Calculated properties

Compound, Symmetry, Method, Density of states within about 0.2 eV of the Fermi level [states/eV per atom]
trigonal Ta2V2CN, No. 164, WC, 0.471